Computed values

| compound | case | functional | remark | log10 of the surface reaction rate constant relative to the adsorbed state, k in s⁻¹, T = 400 °C |
|---|---|---|---|---|
| amorphous SiO2 with 4.1 OH per nm² | reaction O-[C5H15N2Si]* + MoO2Cl2 → O-MoOCl2(O[C5H15N2Si])* at a full inhibitor layer of tris(dimethylamino)(methyl)silane (bound by SiMe(NMe2)3 + H* → SiC5H15N2* + C2H7N; 1.4 per nm²), less one molecule per cell,, 1.45 nm² cell, gas at 10 Pa | transition-state theory on optB88-vdW//r2SCAN+rVV10 | not checked against measurements; one patch of a glass that a learned potential made; the slab has a lower form; with estimated vibrations | -3.4 |